First-principles data

## (2×2) phase of fcc-site O on Ir(111) at 1/4 ML coverage, surface O atom (bonded to 3 Ir, and to Ga of the adsorbate; 0.1 Å above the adsorbate-free surface's top heavy atom) beside intact adsorbed GaCl3, θ = 0.98 nm⁻²
r2SCAN on r2SCAN+rVV10 geometries results
remark: at best metastable, as a reacted form is lower
Bader charge of O (ground state): -1.02 e
Bader charge of O (with the core hole, counting its charge): -0.73 e

## zb-ZnS(110) with one H2S per outermost Zn, 1/3 dissociated into SH + H, O atom (in HO2; bonded to O, and to S of the surface) of reacted O3 (split into HO2 (with H from the slab, on S) and HOS (with SH from the slab, on Zn)), θ = 0.82 nm⁻²
r2SCAN on r2SCAN+rVV10 geometries results
remark: the surface is metastable, as it has a lower form; other products may be lower; less sure, as electrons probably drifted into a level that the hole pulls down
Bader charge of O (with the core hole, counting its charge): -0.39 e
adsorbate's gain of Bader electrons with the core hole (which overstates the charge transfer): 0.47

## HfZrO4 (Pc), N on O's site next to Ti on Hf's site, polar orthorhombic phase, Hf and Zr in alternate (001) planes, charge +1, on the O site with 2 Hf at 2.04 to 2.14 Å and 1 Zr at 2.17 Å
r²SCAN results
Bader charge of O (one atom 3.7 Å from the defect's centre): -1.33 e
Bader charge of O (mean over 2 atoms 4.2 Å from the defect's centre): -1.34 e
Bader charge of O (one atom 4.8 Å from the defect's centre): -1.33 e

## hydroxylated anatase TiO2(001), with 4.7 terminal OH per nm², O atom (in C3H9O3Ti; bonded to C and Ti; one of 2 alike) of the adsorbed product of the step O-H* + Ti(OMe)4 → O-Ti(OMe)3* + MeOH, coverage 0.78 per nm²
r2SCAN on r2SCAN+rVV10 geometries results
remark: the real surface's full reconstruction is left out; the product may have lower forms
Bader charge of O (ground state): -1.13 e
Bader charge of O (with the core hole, counting its charge): -0.68 e
adsorbate's gain of Bader electrons with the core hole (which overstates the charge transfer): 0.26
range of the initial-state O 1s shifts over the like atoms (highest less lowest): 0.12 eV

## β-gallium oxide (C2/m, monoclinic), O–Hf defect pair (O_i–Hf_Ga), charge +1, on the Ga site with 6 O at 1.94 to 2.07 Å and the O site with 3 Ga at 1.84 to 1.94 Å, atom: O with 1 O at 1.54 Å, 1 Ga at 2.05 Å and 1 Hf at 2.12 Å, part of the defect
r²SCAN results
Bader charge of O (ground state): -0.67 e

## monoclinic zirconia, vacancy–La defect pair (VO–LaZr), q = -1, 3-fold coordinated O site, host O–Zr bond lengths 2.05–2.16 Å
r²SCAN results
remark: the vacancy's electrons may be shared out unevenly
Bader charge of O (one atom 2.3 Å from the defect's centre): -1.30 e
Bader charge of O (one atom 2.5 Å from the defect's centre): -1.29 e
Bader charge of O (one atom 2.6 Å from the defect's centre): -1.34 e
Bader charge of O (mean over 2 atoms 2.7 Å from the defect's centre): -1.35 e
Bader charge of Zr (one atom 2.7 Å from the defect's centre): 2.20 e
Bader charge of Zr (one atom 2.8 Å from the defect's centre): 2.10 e

## bare Si(111), with adatoms and rest atoms (2×2), O atom (in ClMoO2; bonded to Mo, and to Si of the surface; one of 2 alike) of reacted MoO2Cl2 (split into ClMoO2 (on Si) and Cl (on Si)), coverage 0.65 per nm²
r2SCAN on r2SCAN+rVV10 geometries results
remark: the real surface's full reconstruction is left out; other products may be lower
Bader charge of O (ground state): -1.34 e
range of the initial-state O 1s shifts over the like atoms (highest less lowest): 0.11 eV

## a-Ta2O5 (4.7 OH/nm²), surface O atom (bonded to H and Ta, and to Al of the adsorbate; 1.0 Å below the adsorbate-free surface's top heavy atom) beside the adsorbed product of the step O-AlMe(OiPr)* + H2O → O-Al(OH)(OiPr)* + CH4 (earlier: AlMe2(OiPr) monomer binds at O-H and loses Me as CH4), θ = 0.79 nm⁻²
r2SCAN on r2SCAN+rVV10 geometries results
remark: one small patch, and a learned potential made the glass; the surface is metastable, as it has a lower form; the product may have lower forms
Bader charge of O (ground state): -1.44 e
Bader charge of O (with the core hole, counting its charge): -1.01 e

## hydroxylated (0001) slab of hexagonal La2O3 (OH coverage: 10.0 nm⁻²), O atom (bonded to Mo, and to La of the surface) of intact adsorbed MoO2Cl2, θ = 0.83 nm⁻²
r2SCAN on r2SCAN+rVV10 geometries results
remark: one of several forms of this termination; the surface is metastable, as it has a lower form; partly dissociated, with a bond stretched by over 18%; a bond of the surface opens
Bader charge of O (ground state): -0.94 e

## alpha-alumina, N–Ga defect pair (NO–GaAl), charge state +3
r²SCAN results
Bader charge of O (one atom 2.5 Å from the defect's centre): -1.54 e
Bader charge of O (one atom 2.8 Å from the defect's centre, the lower in value of 2 sorts there): -1.67 e
Bader charge of O (one atom 2.8 Å from the defect's centre, the higher in value of 2 sorts there): -1.10 e
Bader charge of O (one atom 2.9 Å from the defect's centre): -1.68 e
Bader charge of O (one atom 3.3 Å from the defect's centre): -1.67 e
Bader charge of O (one atom 3.5 Å from the defect's centre): -1.55 e

## α-quartz silica (P3221, trigonal), Cu–Mg defect pair (Cu_i–Mg_Si), charge state -1
r²SCAN results
Bader charge of O (one atom 3.3 Å from the defect's centre): -1.61 e
Bader charge of Si (one atom 3.5 Å from the defect's centre): 3.23 e
Bader charge of O (one atom 3.5 Å from the defect's centre): -1.64 e
Bader charge of O (one atom 3.7 Å from the defect's centre): -1.64 e
Bader charge of Si (one atom 3.8 Å from the defect's centre): 3.23 e
Bader charge of Si (one atom 4.1 Å from the defect's centre): 3.25 e

## Si0.5Ge0.5(100) passivated with OH on the Si end and H on the Ge end of every dimer, switching sides from one dimer to the next in the row, O atom (in CO; bonded to C) of reacted CO (inserted into a surface Ge-Si bond), θ = 0.82 nm⁻²
r2SCAN on r2SCAN+rVV10 geometries results
remark: one random arrangement of the alloy; other products may be lower; less sure, as electrons probably drifted into a level that the hole pulls down
Bader charge of O (with the core hole, counting its charge): -0.70 e
adsorbate's gain of Bader electrons with the core hole (which overstates the charge transfer): 0.79

## 2H-MoS2 (P63/mmc), O on S's site next to Se on S's site, 2H polytype, at the measured lattice, charge 0, atom: O with 3 Mo at 2.06 to 2.07 Å, part of the defect
r²SCAN results
Bader charge of O (ground state): -1.04 e

## hydroxylated monoclinic HfO2(-111), with 2.3 terminal OH and 2.3 bridging OH per nm², O atom (bonded to C, and to 2 Hf of the surface) of intact adsorbed Cr(CO)6, coverage 0.76 per nm²
r2SCAN on r2SCAN+rVV10 geometries results
remark: a bond of the surface opens
Bader charge of O (ground state): -1.30 e

## MoSi2 (I4/mmm), cleavage through a sheet of O on Si sites in the (001) plane, C11b structure, 2.44 O per nm² or 1 per 4 primitive cells of the plane, neutral cell, cut between atomic planes 1.33 Å apart, with Si outermost on both sides, with O in the crystal before cleaving
r²SCAN results
Bader charge of O: -1.41 e
shortest O-Si distance: 1.758 Å
expansion normal to the sheet: 0.06 Å

## α-quartz germanium dioxide, H–vacancy defect pair (H_i–Va_O), charge -1, atom: O with 2 Ge at 1.73 to 1.83 Å, 2.8 Å from the defect
r²SCAN results
remark: the vacancy's electrons may be shared out unevenly
Bader charge of O (ground state): -1.26 e
change in the Bader charge of O (from the perfect crystal): 0.00 e

## bare Cu(111), O atom (bonded to C; O-C 1.14 Å) of intact adsorbed Ni(CO)4, coverage 1.14 per nm²
r2SCAN on r2SCAN+rVV10 geometries results
Bader charge of O (ground state): -1.11 e

## a-InGaZnO4 (6.9 OH/nm²), surface O atom (bonded to 2 Zn, and to Hf of the adsorbate; accepting an H bond from O; 1.7 Å below the adsorbate-free surface's top heavy atom) beside the adsorbed product of the step O-H* + O-Hf(NMe2)3* → (O)2Hf(NMe2)2* + HNMe2 (earlier: Hf(NMe2)4 binds at O-H and loses NMe2 as HNMe2), θ = 0.86 nm⁻²
r2SCAN on r2SCAN+rVV10 geometries results
remark: one small patch, and a learned potential made the glass; the surface is metastable, as it has a lower form; the product may have lower forms
Bader charge of O (ground state): -1.28 e
Bader charge of O (with the core hole, counting its charge): -0.79 e

## rock-salt magnesium oxide, H–Na defect pair (H_i–Na_Mg), charge state 0
r²SCAN results
Bader charge of O (one atom 1.6 Å from the defect's centre): -1.48 e
Bader charge of O (mean over 2 atoms 2.1 Å from the defect's centre): -1.65 e
Bader charge of O (mean over 2 atoms 2.5 Å from the defect's centre): -1.65 e
Bader charge of Mg (mean over 2 atoms 2.6 Å from the defect's centre): 1.67 e
Bader charge of Mg (one atom 2.7 Å from the defect's centre): 1.67 e
Bader charge of Mg (mean over 2 atoms 2.8 Å from the defect's centre): 1.67 e

## bare, distorted (100) surface of cubic TaN, O atom (bonded to C and Si, and to Ta of the surface; O-C 1.44 Å, O-Si 1.70 Å, O-surface Ta 2.23 Å) of intact adsorbed Si(OEt)4, θ = 0.65 nm⁻²
r2SCAN on r2SCAN+rVV10 geometries results
remark: the thin slab distorts; the surface is metastable, as it has a lower form
Bader charge of O (ground state): -1.38 e

## (3OH + H2O)/AlN(0001) with one adsorbate on each top-layer Al, surface O atom (bonded to 2 H and Al; donating 2 H bonds to O; level with the adsorbate-free surface's top heavy atom; one of 2 alike) beside reacted SiH2Cl2 (split into ClH2Si (on O) and Cl (with no bond to the surface)), θ = 1.00 nm⁻²
r2SCAN on r2SCAN+rVV10 geometries results
remark: the slab has an unscreened polarization field; the surface is metastable, as it has a lower form; other products may be lower
Bader charge of O (ground state): -1.45 e
Bader charge of O (with the core hole, counting its charge): -0.91 e
range of the initial-state O 1s shifts over the like atoms (highest less lowest): 0.23 eV

## amorphous Al2O3 between Mo(110) electrodes with 6.2 more O per nm², O atom (bonded to 2 Al at 1.70 to 1.72 Å with an angle of 142°; 3.1 Å from the defect's centre; 2.7 Å into the amorphous Al2O3 from the electrode's outer plane) at Si on Mo's site (0.3 Å into the electrode from the electrode's outer plane) in a stack
r²SCAN results
remark: one small model of the interface; the stack has a lower, rebuilt form
Bader charge of O (ground state): -1.68 e
gain of electrons on the atom with a core hole (in the bands within about 1 eV of the Fermi level): -0.01

## (110) surface of molybdenum with a 2×1 superstructure of oxygen in threefold hollows at half-monolayer coverage, O atom (in C4H10O3P; bonded to P, and to 2 Mo of the surface) of reacted BuPO3H2 (split into C4H10O3P (on Mo) and H (on O)), θ = 0.55 nm⁻²
r2SCAN on r2SCAN+rVV10 geometries results
remark: other products may be lower
Bader charge of O (ground state): -1.44 e
Bader charge of O (with the core hole, counting its charge): -0.88 e
adsorbate's gain of Bader electrons with the core hole (which overstates the charge transfer): 0.38

## clean Cu2O(111) surface, surface O atom (bonded to Cu, and to C and Zn of the adsorbate; 1.1 Å above the adsorbate-free surface's top heavy atom) beside reacted ZnEt2 (split into C2H5Zn (on Cu and O) and C2H5O (with O from the slab, with no bond to the surface)), θ = 0.81 nm⁻²
r2SCAN on r2SCAN+rVV10 geometries results
remark: another termination may be more stable; the surface is metastable, as it has a lower form; includes a rearrangement of the slab; other products may be lower
Bader charge of O (ground state): -1.15 e
Bader charge of O (with the core hole, counting its charge): -0.72 e

## (111) face of TiN with NH filling all positions of the missing next nitrogen layer, O atom (in HO2; bonded to H and O, and to Ti of the surface; donating an H bond to N) of reacted O3 (split into HO2 (with H from the slab, on Ti) and O (on Ti)), θ = 1.08 nm⁻²
r2SCAN on r2SCAN+rVV10 geometries results
remark: an idealized termination; other products may be lower
Bader charge of O (ground state): -0.71 e
Bader charge of O (with the core hole, counting its charge): -0.52 e
adsorbate's gain of Bader electrons with the core hole (which overstates the charge transfer): 0.64

## zircon-type hafnium silicate, P–La defect pair (PSi–LaHf), charge state 0
r²SCAN results
Bader charge of O (mean over 2 atoms 4.5 Å from the defect's centre): -1.48 e
Bader charge of Si (one atom 4.6 Å from the defect's centre): 3.19 e

## clean Pd(111) surface, O atom (in C5O5W; bonded to C; O-C 1.14 Å) of reacted W(CO)6 (split into C5O5W (on Pd) and CO (on Pd)), θ = 0.95 nm⁻²
r2SCAN on r2SCAN+rVV10 geometries results
remark: other products may be lower; a charge-transfer final state, so the main line may lie higher
Bader charge of O (with the core hole, counting its charge): -0.70 e
adsorbate's gain of Bader electrons with the core hole (which overstates the charge transfer): 0.93

## additional O atom in a-VN, begun with parallel moments, in one cell, at the most stable site, with nearby atoms V 1.94, V 1.99, V 2.07, V 2.29 Å away
GGA-PBEsol results
remark: a most stable site has a host atom moved to another place, and a lower one may have been missed; a learned potential made the glass
Bader charge of O: -1.18 e
rough partial volume of O: 2.0 Å³
largest displacement of a host atom (one of N): 2.30 Å

## additional O atom in a-Ti60Ni40, one cell, ground-state site, nearest neighbors Ti at 2.05, 2.07, 2.08, 2.08, 2.20 and 2.22 Å
r²SCAN results
remark: a learned potential made the glass
Bader charge of O: -1.45 e
rough partial volume of O: 1.8 Å³
change in the cell's magnetic moment on adding O: -3.78 μB
largest displacement of a host atom (one of Ti): 0.15 Å

## hydroxylated cubic bixbyite In2O3(111) (3.4 bridging OH/nm²), O atom (in C2H3O2; bonded to C, and to In of the surface) of reacted acetic acid (split into C2H3O2 (on In) and H (on O)), θ = 0.56 nm⁻²
r2SCAN on r2SCAN+rVV10 geometries results
remark: other products may be lower
Bader charge of O (ground state): -1.28 e
Bader charge of O (with the core hole, counting its charge): -0.74 e
adsorbate's gain of Bader electrons with the core hole (which overstates the charge transfer): 0.18

## clean InP(110) surface, O atom (bonded to H and C) of intact adsorbed HCOOH, θ = 0.68 nm⁻²
r2SCAN on r2SCAN+rVV10 geometries results
remark: less sure, as electrons probably drifted into a level that the hole pulls down
Bader charge of O (with the core hole, counting its charge): -0.73 e
adsorbate's gain of Bader electrons with the core hole (which overstates the charge transfer): 0.36